1. BeLaMgN₄P (#1): HSE06 hybrid DFT volume 11 Å³/atom
2. Rb2Se (Pnma): r2SCAN meta-GGA density 3.54 g/cm³, energy above competing phases 11 meV/atom, cohesive energy 2.59 eV/atom; vs experiment: Rb2Se (Fm-3m): density 3.22 g/cm³, cohesive energy 2.78 eV per atom (heats of formation)